We ran PBEsol on SnSi4C5 (Cm) and found that its hole effective mass mh* harmonically averaged over directions is 0.622 m_0.